Computed values

DFT-r2SCAN gives NbBiO5 (space group Cc) a density ρ of 7.08 g/cc, a formation energy ΔEcp relative to the most competing phases of 155 meV atom⁻¹ and a crystal binding energy relative to isolated atoms of 5.10 eV atom⁻¹. r²SCAN+rVV10 gives the (12-32) surface plane of Pt2SbP7F24 (space group R3m) a specific surface energy of 0.12 J/m^2. r²SCAN+U+rVV10 gives Mo3NiF20 (space group P-1) a G-modulus of 12 GPa and a Young's modulus of 29 GPa. DFT-r2SCAN predicts that the (001) surface of Pa3Pt (space group Pnma) has a work function φ of 3.47 eV.